Computed values

When Ta3Pd7Au2(001) surface in I4/mmm, #139 is calculated with r2SCAN, the surface energy per unit area is 1.89 J/m2.

We ran r²SCAN+rVV10 on SrWN3 in P21/c, #14 and found that its formation energy is -0.83 eV atom⁻¹.

When CoSn(11-20) surface in P6/mmm, #191 is calculated with r2SCAN, the vacuum work function is 4.09 eV.

When CuNbO3 in C2/m, #12 is calculated with r²SCAN+rVV10, the shear modulus of elasticity is 26 GPa and the modulus of elasticity in tension is 68 GPa.

When Na2SnO3 in C2/m is calculated with HSE06, the formation energy is -1.75 eV atom⁻¹. As measured, Na2SnO3 (phase not stated) has a formation enthalpy of -276 kcal/mol (298 K).

When Cu2CdSiSe4(001) surface in I-42m, #121 is calculated with HSE06, as a correction to r²SCAN+rVV10, the IP_HSE06 is 5.34 eV and the hybrid-functional (HSE06) electron affinity at the most stable facet is 3.79 eV.

We ran r2SCAN on a neutral N vacancy in Mg2NbN3 in Cmc21 (N-rich) and found that its defect formation energy is 4.12 eV.

When DyAgO2 in R-3m, #166 is calculated with GW (G0W0@r²SCAN) (remark: 4f levels left out), the calculated electronic band gap is 4.23 eV.

We ran r2SCAN on LiSb3O8 in C2/c, #15 and found that its D_calc is 6.19 g cm⁻³, its energy above the convex hull of competing phases is 15 meV per atom and its cohesive energy is 4.30 eV atom⁻¹.

When Bi2PdO4 in P4/ncc, #130 is calculated with G0W0@r²SCAN (with r²SCAN's spin-orbit coupling added), the calculated minimum direct band gap (G0W0+SOC) is 1.84 eV and the calculated difference between the direct and fundamental band gaps (G0W0+SOC) is 0.65 eV.

When La2Zn5In in Amm2 is calculated with r2SCAN, the shear modulus of elasticity is 42 GPa and the modulus of elasticity in tension is 103 GPa.

When the (010) surface of In4Sb3P in Pmm2 is calculated with r²SCAN+rVV10, the E_vac − E_CBM (semilocal DFT) is 4.45 eV and the semilocal IP is 4.64 eV.